DFT results

When HfW₂AlN₄ [P3m1] is calculated with r2SCAN, the density ρ is 10.85 g/cm^3, the mean nearest-neighbor separation is 1.957 Å, the unit cell dimension a is 3.057 Å, the length of lattice vector c is 11.90 Å and the mean distance d_avg of the 4 nearest atoms from the Hf site is 2.057 Å. When Zn₄SeS₃Cl₄ [P1] is calculated with r2SCAN, the density ρ is 3.448 g/cm^3, the mean nearest-neighbor separation is 2.267 Å, the unit cell dimension a is 5.874 Å, the b lattice parameter is 6.640 Å, the length of lattice vector c is 7.569 Å and the mean distance d_avg of the 2 nearest atoms from the Cl site is 2.324 Å. We ran r2SCAN on ordered HgW₀.₅Mo₀.₅N₂ [P6̄m2] and found that its density ρ is 11.74 g/cm^3, its mean nearest-neighbor separation is 2.261 Å, its unit cell dimension a is 2.957 Å, its length of lattice vector c is 13.77 Å and its mean distance d_avg of the 6 nearest atoms from the Hg site is 2.841 Å. We ran r2SCAN on ordered In₀.₅Al₁.₅NSb [R3m] and found that its density ρ is 4.801 g/cm^3, its mean nearest-neighbor separation is 2.166 Å, its unit cell dimension a is 3.815 Å, its length of lattice vector c is 38.46 Å and its mean distance d_avg of the 4 nearest atoms from the N site is 2.165 Å. We ran r2SCAN on CaMg₂Al₆C₆ [P3̄1m] and found that its density ρ is 2.983 g/cm^3, its mean nearest-neighbor separation is 2.112 Å, its unit cell dimension a is 5.894 Å, its length of lattice vector c is 5.971 Å, its mean separation ⟨d⟩ between magnesium and its 12 closest neighbors is 2.732 Å and its mean separation ⟨d⟩ between calcium and its 12 closest neighbors is 2.745 Å. We ran HSE06 on ordered Rb₀.₅K₁.₅NaSb [P3m1] and found that its density ρ is 2.632 g/cm^3, its mean nearest-neighbor separation is 3.466 Å, its unit cell dimension a is 5.649 Å, its length of lattice vector c is 11.24 Å and its mean distance d_avg of the 3 nearest atoms from the Sb site is 3.262 Å. We ran r2SCAN on LaYMn₂Ru₂P₄ [C222] and found that its density ρ is 6.961 g/cm^3, its mean nearest-neighbor separation is 2.450 Å, its unit cell dimension a is 5.664 Å, its b lattice parameter is 9.861 Å, its length of lattice vector c is 5.670 Å and its mean separation ⟨d⟩ between lanthanum and its 22 closest neighbors is 3.354 Å. We ran r2SCAN on ZnTe [F4̄3m] (-2.4% uniaxial strain parallel to [110]) and found that its density ρ is 5.678 g/cm^3, its mean nearest-neighbor separation is 2.630 Å, its shortest Te–neighbor distance in the first coordination shell is 2.630 Å, its longest Te–neighbour distance in the first coordination sphere is 2.644 Å and its strain averaged over the two transverse directions is 0.644 %. In the lab, unstrained ZnTe (F-43m) shows a density of 5.636 g/cm³ (300 K). We ran r2SCAN on CdAlPS [R3m] and found that its density ρ is 3.738 g/cm^3, its mean nearest-neighbor separation is 2.367 Å, its unit cell dimension a is 3.957 Å, its length of lattice vector c is 19.89 Å and its mean distance d_avg of the 4 nearest atoms from the P site is 2.421 Å. When Hg₇S₂Se₃Te₂ [R3m] is calculated with r2SCAN, the density ρ is 7.711 g/cm^3, the mean nearest-neighbor separation is 2.651 Å, the unit cell dimension a is 4.398 Å, the length of lattice vector c is 75.60 Å and the mean distance d_avg of the 4 nearest atoms from the Hg site is 2.699 Å. When HfSe [F4̄3m] is calculated with r2SCAN, the density ρ is 8.165 g/cm^3, the mean nearest-neighbor separation is 2.572 Å, the unit cell dimension a is 5.939 Å and the shortest interatomic distance involving Hf is 2.572 Å. We ran r2SCAN on Hf₂TiRh₃Ni₂B [Amm2] and found that its density ρ is 11.38 g/cm^3, its mean nearest-neighbor separation is 2.398 Å, its unit cell dimension a is 3.019 Å, its b lattice parameter is 11.86 Å, its length of lattice vector c is 6.863 Å and its mean separation ⟨d⟩ between hafnium and its 13 closest neighbors is 2.802 Å. When NaCd₂InSe₂S₂ [Fmm2] is calculated with r2SCAN, the density ρ is 4.380 g/cm^3, the mean nearest-neighbor separation is 2.557 Å, the unit cell dimension a is 8.673 Å, the b lattice parameter is 8.858 Å, the length of lattice vector c is 11.54 Å and the mean separation ⟨d⟩ between sulfur and its 4 closest neighbors is 2.581 Å. We ran PBEsol on NiGe [Pmmn] and found that its density ρ is 8.537 g/cm^3, its mean nearest-neighbor separation is 2.353 Å, its unit cell dimension a is 3.210 Å, its b lattice parameter is 3.308 Å, its length of lattice vector c is 4.811 Å and its mean distance d_avg of the 6 nearest atoms from the Ge site is 2.440 Å. We ran r2SCAN+D3(BJ) on ZrSn2S2Se4 [P3m1] and found that its density ρ is 5.230 g/cm^3, its mean nearest-neighbor separation is 2.647 Å, its unit cell dimension a is 3.764 Å, its length of lattice vector c is 18.34 Å and its mean distance d_avg of the 6 nearest atoms from the Sn site is 2.671 Å. We ran HSE06 on TlMgRhI₆ [P312] and found that its density ρ is 5.123 g/cm^3, its mean nearest-neighbor separation is 2.800 Å, its unit cell dimension a is 7.269 Å, its length of lattice vector c is 7.741 Å and its mean distance d_avg of the 6 nearest atoms from the Mg site is 2.900 Å. We ran PBEsol on Na₃H₃I₂ClBr₃ [Cm] and found that its density ρ is 2.830 g/cm^3, its mean nearest-neighbor separation is 1.983 Å, its unit cell dimension a is 7.727 Å, its b lattice parameter is 13.42 Å, its length of lattice vector c is 7.075 Å and its conventional unit-cell parameter β is 106.1 °. When PtCu₃ [C2/m] is calculated with r2SCAN, the density ρ is 12.73 g/cm^3, the mean nearest-neighbor separation is 2.551 Å, the unit cell dimension a is 8.590 Å, the b lattice parameter is 2.739 Å, the length of lattice vector c is 4.388 Å and the conventional unit-cell parameter β is 103.0 °. When Al₃CuNi₂ [Imma] is calculated with PBEsol, the density ρ is 5.169 g/cm^3, the mean nearest-neighbor separation is 2.429 Å, the unit cell dimension a is 8.060 Å, the b lattice parameter is 8.584 Å, the length of lattice vector c is 4.864 Å and the mean separation ⟨d⟩ between copper and its 10 closest neighbors is 2.465 Å. When Ag₆In [C2/m] is calculated with r2SCAN, the density ρ is 10.10 g/cm^3, the mean nearest-neighbor separation is 2.895 Å, the unit cell dimension a is 9.221 Å, the b lattice parameter is 4.173 Å, the length of lattice vector c is 6.584 Å and the conventional unit-cell parameter β is 98.49 °. When AgCuGa₂TeS₃ [Cm] is calculated with r2SCAN, the density ρ is 5.074 g/cm^3, the mean nearest-neighbor separation is 2.365 Å, the unit cell dimension a is 7.631 Å, the b lattice parameter is 7.908 Å, the length of lattice vector c is 6.881 Å and the conventional unit-cell parameter β is 122.6 °. We ran HSE06 on CsLiSnBr2Cl4 [C2] and found that its density ρ is 2.993 g/cm^3, its mean nearest-neighbor separation is 2.611 Å, its unit cell dimension a is 6.778 Å, its b lattice parameter is 11.60 Å, its length of lattice vector c is 7.920 Å and its conventional unit-cell parameter β is 93.28 °. We ran r2SCAN on LiAgGa2Te4 [I-42m] and found that its density ρ is 5.274 g/cm^3, its mean nearest-neighbor separation is 2.676 Å, its unit cell dimension a is 6.063 Å, its length of lattice vector c is 13.10 Å and its mean distance d_avg of the 4 nearest atoms from the Te site is 2.698 Å. When Mg₄Cu₂In [R3̄m] is calculated with r2SCAN, the density ρ is 4.315 g/cm^3, the mean nearest-neighbor separation is 2.695 Å, the unit cell dimension a is 4.584 Å, the length of lattice vector c is 21.52 Å and the mean distance d_avg of the 11 nearest atoms from the Cu site is 2.884 Å.